Compound  Symmetry  Functional  Atomic volume [Å3/atom]
orthorhombic TaSbO₄F₂  Imma  DFT-r2SCAN  18.0
tetragonal manganese gallium germanide (MnGaGe)  P4/nmm  DFT-PBE  15.2